{"formula": "cubic silicon diphosphide", "xc": "LDA (VWN)", "density of states within about 0.4 eV of the Fermi level [states/eV per atom]": 0.134}
{"formula": "ScSbSe", "sg": "P4/nmm", "xc": "LDA", "density of states within about 0.4 eV of the Fermi level [states/eV per atom]": 0.416}
{"formula": "Sc3SiC", "sg": "Pm-3m", "xc": "PBEsol", "density of states within about 0.4 eV of the Fermi level [states/eV per atom]": 0.425}
{"formula": "MnAu", "sg": "P4/mmm", "xc": "optB88-vdW", "density of states within about 0.4 eV of the Fermi level [states/eV per atom]": 0.658, "largest spin moment on one atom [μB]": 3.832, "experimental value": "ordered moment = 4.6 μB (CsCl type, tetragonally distorted at room temperature, for Mn, extrapolated to 0 K)"}
{"formula": "BaSrBi₁₀", "sg": "C2/m", "xc": "r2SCAN", "remark": "doubtful: it relaxed to a cell whose proportions differ from the given one's by over 8%", "density of states within about 0.4 eV of the Fermi level [states/eV per atom]": 0.425}
{"formula": "Nb₂Ta", "sg": "C2/m", "xc": "r2SCAN", "density of states within about 0.4 eV of the Fermi level [states/eV per atom]": 1.340, "highest zone-centre vibration of the computed cell [cm⁻¹]": 194.0}
{"formula": "Zr₄Ta₄CuAu₃", "sg": "I4mm", "xc": "PBEsol", "density of states within about 0.4 eV of the Fermi level [states/eV per atom]": 0.812, "shear modulus (Hill average) [GPa]": 59.28, "Young's modulus (Hill average) [GPa]": 158.4, "elastic constant C11 [GPa]": 248.1, "elastic constant C12 [GPa]": 92.52, "elastic constant C13 [GPa]": 133.6}
{"formula": "Ti₃NbC", "sg": "Pm3̄m", "xc": "r2SCAN", "density of states within about 0.4 eV of the Fermi level [states/eV per atom]": 1.006, "highest zone-centre vibration of the computed cell [cm⁻¹]": 592.5}
{"formula": "CeY3Ag2", "sg": "P4/mmm", "xc": "r2SCAN", "remark": "doubtful: the average over energy may be far from the value at the Fermi level itself, and can even change the other way", "density of states within about 0.4 eV of the Fermi level [states/eV per atom]": 1.415}
{"formula": "NbRh₂Al₃", "sg": "P4/mmm", "xc": "r2SCAN-L", "density of states within about 0.4 eV of the Fermi level [states/eV per atom]": 0.385}
{"formula": "Mg3Y6Cu2Ni", "sg": "Cmmm", "case": "-0.5% biaxial strain in the (010) plane", "xc": "vdW-DF3-opt2", "density of states within about 0.4 eV of the Fermi level [states/eV per atom]": 0.860}
{"formula": "HfTi5Mo2Ga4", "sg": "C2/m", "xc": "PBEsol", "density of states within about 0.4 eV of the Fermi level [states/eV per atom]": 0.587}
{"formula": "Co₂NiSi₃P₆", "sg": "C2", "case": "-1.2% biaxial strain parallel to (010)", "xc": "PBEsol", "density of states within about 0.4 eV of the Fermi level [states/eV per atom]": 0.469, "energy relative to the unstrained cell [meV/atom]": 1.998, "mean in-plane stress, positive in tension [GPa]": -1.574}
{"formula": "TaV2N3", "sg": "P31m", "xc": "rev-vdW-DF2", "density of states within about 0.4 eV of the Fermi level [states/eV per atom]": 0.555}
{"formula": "HfMnGe", "sg": "P6̄2m", "xc": "r2SCAN", "density of states within about 0.4 eV of the Fermi level [states/eV per atom]": 0.410, "highest zone-centre vibration of the computed cell [cm⁻¹]": 269.6}
{"formula": "L12 Fe3Pt", "sg": "Pm-3m", "xc": "PBEsol", "density of states within about 0.4 eV of the Fermi level [states/eV per atom]": 1.250, "spin polarisation near the Fermi level [%]": -25.74, "largest spin moment on one atom [μB]": 2.634, "experimental value": "ordered moment = 2.7 μB (ordered fcc, for Fe)"}
{"formula": "SrCaAg₂Cu₂Si₄", "sg": "C222", "xc": "LAK", "density of states within about 0.4 eV of the Fermi level [states/eV per atom]": 0.303}
{"formula": "AuAg₂In", "sg": "F222", "xc": "HISS", "remark": "doubtful: it relaxed to a cell whose proportions differ from the given one's by over 8%", "density of states within about 0.4 eV of the Fermi level [states/eV per atom]": 0.242}
{"formula": "Ta₃TeS", "sg": "Cmcm", "xc": "vdW-DF-cx", "density of states within about 0.4 eV of the Fermi level [states/eV per atom]": 0.585}
{"formula": "Sc6Li2CdGa3", "sg": "Immm", "xc": "PBEsol", "density of states within about 0.4 eV of the Fermi level [states/eV per atom]": 0.776, "shear modulus (Hill average) [GPa]": 44.14, "Young's modulus (Hill average) [GPa]": 109.6, "highest zone-centre vibration of the computed cell [cm⁻¹]": 370.4, "energy of mixing from Sc2CdGa and Sc2LiGa in the Fm-3m structure [meV/atom]": -7.797, "Poisson's ratio (Hill average)": 0.241}
{"formula": "TiMo₃S₄Te₄", "sg": "P3m1", "xc": "LDA", "density of states within about 0.4 eV of the Fermi level [states/eV per atom]": 0.321}
{"formula": "TiTaC", "sg": "I4₁md", "xc": "PBEsol", "density of states within about 0.4 eV of the Fermi level [states/eV per atom]": 0.627, "shear modulus (Hill average) [GPa]": 56.37, "Young's modulus (Hill average) [GPa]": 154.9, "elastic constant C11 [GPa]": 337.5, "elastic constant C12 [GPa]": 90.62, "elastic constant C13 [GPa]": 190.3}
{"formula": "Ti₃V₂WRh₃Ga₃", "sg": "Imm2", "xc": "HISS", "density of states within about 0.4 eV of the Fermi level [states/eV per atom]": 0.141, "spin polarisation near the Fermi level [%]": -82.61, "largest spin moment on one atom [μB]": 2.683, "energy of mixing from TiVRhGa and TiWRhGa in the F-43m structure [meV/atom]": -43.36}
{"formula": "HfZrC₂", "sg": "P4/mmm", "xc": "LDA", "density of states within about 0.4 eV of the Fermi level [states/eV per atom]": 0.152}